DFT results

r2SCAN+rVV10 run on molybdenum (110) surface with an ordered (2×1) oxygen adlayer in three-fold hollows at half-monolayer coverage, MoO2Cl2 adsorbed on a full inhibitor layer of butanethiol (bound by BuSH → C4H9S* + ½ H2; 5.0 per nm²), 1.82 nm² supercell finished: shortest distance from the molecule's Mo to an inhibitor's H = 3.08 Å, elevation of the precursor's Mo above the highest non-hydrogen atom of the undisturbed layer = 0.6 Å, total Bader charge of the adsorbed molecule = -0.40 e